First-principles data

Ge2BiGaTe5 (R3m), neutral Ge vacancy (site 2 of 2), 36-atom cell, from the pure elements by r2SCAN+rVV10 (remark: doubtful) -> defect formation enthalpy ΔH$_f$ 0.46 eV
tetragonal Rh$_2$PtS$_4$ (I4$_1$/amd), neutral antisite platinum on the rhodium sublattice, 28-atom cell, chemical potentials of the pure elements by OFR2 (remark: doubtful: it includes the strain energy of another functional's geometry) -> defect formation enthalpy ΔH$_f$ 0.36 eV
tetragonal Ag$_5$Sc$_4$Mg (P4/mmm), neutral antisite magnesium on the scandium sublattice (site 2 of 2), 40-atom cell, chemical potentials of the pure elements by MACE-MPA-0 (machine-learned potential) -> defect formation enthalpy ΔH$_f$ 0.11 eV
rhombohedral Pb$_2$AlNaO$_6$ (R3), neutral antisite sodium on the aluminum sublattice, 40-atom cell, chemical potentials of the pure elements by GGA-PBEsol -> defect formation enthalpy ΔH$_f$ 8.36 eV